Simulation summary

amorphous TiO₂ network, reaction Ti-O + H2O → Ti-OH + H-O of one molecule with one Ti-O bond, at one 1.88 Å bond picked for a low transition state, with the attacked Ti bonded to 5 O, and the leaving O to 3 Ti at angles of 101° and 127° to the bond, with the molecule beside it, before it reacts / r²SCAN+rVV10 (remark: a learned potential made the glass; other bonds change too) / r(Ti_attacked–O_leaving) 1.88 Å / d(Ti–O) between the attacked atom and the O from the molecule 2.30 Å / distance of the transferred hydrogen atom from the molecule's oxygen atom 0.98 Å / O(leaving)–H(transferred) distance 2.59 Å